Q: What does r2SCAN+rVV10 give for initially bare RuAl(110), after adsorbing 8.0 N per nm² (1.00 nm² cell) (remark: from a provisional projection; r2SCAN+rVV10's magnetism here may be an artefact; this coverage is unstable against its neighbours, or a lower structure was missed)?
A: The mean N-Ru ICOHP (added N bonded to 1 Al and 2 Ru) is -5.29 eV, the mean N-Ru bond order ICOBI (added N bonded to 1 Al and 2 Ru) is 0.82, the mean N-Al ICOHP (added N bonded to 1 Al and 2 Ru) is -6.43 eV and the mean N-Al bond order ICOBI (added N bonded to 1 Al and 2 Ru) is 0.68.